Calculated properties

We ran transition-state theory on RPBE//r²SCAN+rVV10 on the reaction O-SiH2(SiH3)* + H2O → O-SiH2(OH)* + SiH4 (co-reactant's ligand exchange; following O-H* + Si3H8 → O-SiH2(SiH3)* + SiH4; the grafted Si is bonded to one O of the surface) on α-cristobalite SiO2(101) with 4.9 single silanols per nm² (1.63 nm² cell) (remark: r2SCAN+rVV10 missed its lab check on barriers) and found that its lg(r/s⁻¹) per vacant site for reaction from the gas phase at 100 °C and 1 Torr is -16.2, its lg(r/s⁻¹) per vacant site for reaction from the gas phase at 200 °C and 1 Torr is -12.6, its lg(r/s⁻¹) per vacant site for reaction from the gas phase at 300 °C and 1 Torr is -10.2, its lg(r/s⁻¹) per vacant site for reaction from the gas phase at 400 °C and 1 Torr is -8.6, its log10(k/s⁻¹) from the adsorbed state at 100 °C is -8.9 and its log10(k/s⁻¹) from the adsorbed state at 200 °C is -4.6.
When Y- and V-codoped o-HfO$_2$ (Pca2₁), Y at 9.38% and V at 9.38% of the cation sublattice (0 GPa, Hf$_{26}$Y$_3$V$_3$O$_{64}$ quasirandom supercell, single configuration) is calculated with r2SCAN meta-GGA (remark: not checked against measurements; the polar phase is strongly distorted; the cell is held, and may deform if free), the average high-frequency dielectric constant ε$_∞$ is 4.88.
When an O atom (in C6O5W; bonded to C; 5.2 Å above the adsorbate-free surface's top heavy atom) of reacted W(CO)6 (split into C6O5W (on Ga and N) and O (on Ga)) on bare GaN(10$\bar{1}$0) surface (surface concentration Γ = 1.01 nm⁻²) is calculated with HSE06 ΔSCF on r²SCAN+rVV10 geometries (remark: its lab check passed, but had no case like this; other products may be lower; less sure, as electrons probably drifted into a level that the hole pulls down), the O 1s binding energy (referenced to the vacuum level of the adsorbate-free surface, calibrated to one measured line) is 538.82 eV.
We ran RPBE//r²SCAN+rVV10 on the reaction Cr* + 3 F* + 2 CH4(g) → Cr vacancy + CrF(CH3)2(g) + 2 HF(g) at a top Cr atom (originally bonded to 5 F) on CrF$_3$(01$\bar{1}$2) at its fivefold site (periodic surface cell, 1.27 nm² in area) (remark: r2SCAN+rVV10 missed its lab check on which materials etch; includes a rearrangement of the surface; its electronic state is in doubt) and found that its overall reaction energy per removed atom is 6.27 eV.
We ran harmonic transition-state theory on optB88-vdW//rev-vdW-DF2 on Ru(CH$_2$CHCH$_2$)$_2$* dissociation into Ru(CH$_2$CHCH$_2$)* and CH$_2$CHCH$_2$* on Ru(0001) (remark: the same calculation in rev-vdW-DF2 missed its lab check on barriers; close to its periodic image, so may depend on the cell's size) and found that its log10 of the rate constant of the forward reaction in s⁻¹ at 200 °C is 9.0, its log10 of the rate constant of the forward reaction in s⁻¹ at 300 °C is 9.7, its log10 of the rate constant of the forward reaction in s⁻¹ at 400 °C is 10.2 and its common logarithm of the rate constant of the back reaction in s⁻¹ per site, at 300 °C and unit coverages is 7.4.
We ran r²SCAN+rVV10 on a free-standing (011) film of 8 cation layers cut from polar orthorhombic (Pca21) Hf0.5Zr0.5O2 (polar axis c, Hf and Zr in alternate planes, with 3 × (O added as a peroxide) on each face per 37 Å² cell) (remark: not checked against measurements) and found that its mean M–(μ_3-O) bond distance on the face with negative bound charge is 2.08 Å, its average Bader charge of 3-fold cation-coordinated oxygen at the negatively polarized surface is -1.27 e, its mean bond length of peroxide O bound to 1 cation (at the polarization's negative face) is 2.02 Å, its mean Bader charge of peroxide O bound to 1 cation (at the polarization's negative face) is -0.53 e, its mean bond length of peroxide O bound to 2 cations (at the polarization's negative face) is 2.27 Å and its mean Bader charge of peroxide O bound to 2 cations (at the polarization's negative face) is -0.57 e.
When a B atom (bonded to 3 C, and to O of the surface) of intact adsorbed BMe3 on pristine (0001) facet of α-phase Al$_2$O$_3$ (surface concentration Γ = 0.73 nm⁻²) is calculated with PBEsol ΔSCF on r²SCAN+rVV10 geometries (remark: not checked against measurements), the core-level B 1s binding-energy shift (relative to B bonded to 3 C in gaseous BMe3) is -0.84 eV.
When the gas-phase reaction W(NH$_2$)$_2$F$_4$ + NH$_3$ → W(NH$_2$)$_3$F$_3$ + HF is calculated with transition-state theory with Eckart tunneling on CCSD(T)//ωB97X-D3(BJ) (remark: the same calculation in ωB97M-V missed its lab check on rates; its basis overbinds saddles with such heavy atoms, so the barrier is probably too low), the log₁₀[k$_∞$(100 °C)/(cm³ molec⁻¹ s⁻¹)] is -24.2, the log₁₀[k$_∞$(200 °C)/(cm³ molec⁻¹ s⁻¹)] is -22.1, the log₁₀[k$_∞$(300 °C)/(cm³ molec⁻¹ s⁻¹)] is -20.7 and the log₁₀[k$_∞$(400 °C)/(cm³ molec⁻¹ s⁻¹)] is -19.8.